Computed values

crystal	symmetry	case	experimental value	method	remark	low-frequency dielectric constant
rhombohedral InGa3Al4P8	R3m	-	-	DFT-PBEsol	-	11.7
tetragonal RbScF2Br2	P4/mmm	-	-	r2SCAN+D3(BJ)	-	6.9
monoclinic K2NaRbAg2Bi2	Pm	-	-	DFT (r2SCAN)	doubtful	13.9
tetragonal BeCdO2	I-42d	at 12 GPa	-	DFT (r2SCAN)	-	10.9
monoclinic InTaO4	C2/m	+0.75% uniaxial strain along [010]	-	DFT-PBEsol	-	15.8
cubic AcSCl	F-43m	+1% biaxial strain in the (111) plane	-	r2SCAN+D4	-	11.9
triclinic La2Y3LiS8	P1	-	-	DFT (r2SCAN)	-	34.9
monoclinic Zn2Ge2P3Sb	C2	on the lattice of Zn2Ge2P3As	-	DFT (r2SCAN)	doubtful	13.3
monoclinic Mg3Zn3S2Se4	Cm	-	-	DFT (r2SCAN)	-	7.9
SrTiO3	P21/m	-1.5% uniaxial strain along [001]	unstrained SrTiO3 (perovskite, Pm-3m): static permittivity = 300 (298 K)	DFT-PBEsol	-	10.4
MgTe	F-43m	+0.8% biaxial strain in the (001) plane	unstrained MgTe (β, wurtzite, P63mc): static permittivity = 6.1	DFT-PBEsol	-	8.0
cubic ordered MgS0.25Se0.75	Pm-3m	-1.5% uniaxial strain along [001], other dimensions held	-	DFT-PBEsol	-	18.5
monoclinic ScInAl2N4	Cm	-	-	DFT-PBEsol	-	54.9
orthorhombic K2NaLiZn2Te4	C222	-	-	DFT (r2SCAN)	-	13.9
tetragonal Zn2SnSe4	I-4	at 1.5 GPa	-	DFT-PBEsol	doubtful	12.3
tetragonal Ga2Se2Te	I4_1md	+1.5% biaxial strain in the (100) plane	-	DFT-PBEsol	-	9.9
rhombohedral Cd2In3AlO8	R-3m	-	-	DFT-PBEsol	doubtful	11.3
tetragonal Cd3Mg2SeTe4	I-4m2	at 2 GPa	-	DFT-PBEsol	doubtful	9.7
tetragonal KNaCdSnS4	I-4	-	-	r2SCAN+D3(BJ)-ATM	-	8.9
trigonal Ti3Pt3Ge2Si	P3m1	-	-	DFT-PBEsol	-	23.7
hexagonal LaTlSSe	P-6m2	-	-	DFT-PBEsol	-	21.8
cubic BaSiF6	Fm-3m	-	-	DFT (LDA)	-	4.5
cubic GaNbO4	F-43m	-	-	DFT-PBEsol	-	4.3
trigonal CsKRb2Te2	P-3m1	-	-	DFT (r2SCAN)	-	13.3
Cs6OTe2	P-3m1	-	-	DFT-PBEsol	-	11.8
KRbAl2S4	Pm	-	-	DFT-PBEsol	-	9.2
tetragonal CuAlBr4	I-4	-	-	DFT-PBEsol	-	5.0
monoclinic YLuO4	C2/m	-	-	DFT-PBEsol	-	11.4
triclinic K2SnSe3	P-1	-	-	DFT-PBEsol	-	8.9
monoclinic Pt2SnSiS2	P2_1	-	-	DFT (r2SCAN)	-	20.9
monoclinic LiSnBr3	P2_1/m	+3.38% shear strain between [100] and [010]	-	DFT-PBEsol	doubtful	14.4
Ba2CdTeO6	R-3	+1.2% biaxial strain in the (0001) plane	-	DFT-PBEsol	-	19.0